[r²SCAN on r²SCAN+rVV10 geometries] clean C54-TiSi2(001) slab, surface Ti atom (bonded to 7 Si, and to F of the adsorbate; 0.1 Å above the adsorbate-free surface's top heavy atom) beside intact adsorbed MoF6, surface concentration Γ = 0.64 nm⁻² (remark: the thin slab distorts; the surface is metastable, as it has a lower form; partly dissociated, with a bond stretched by over 18%; at best metastable, as a reacted form is lower; a bond of the surface opens): ground-state Bader charge of Ti = 1.39 e, Bader charge on Ti in the core-hole state, including the charge of the hole = 0.99 e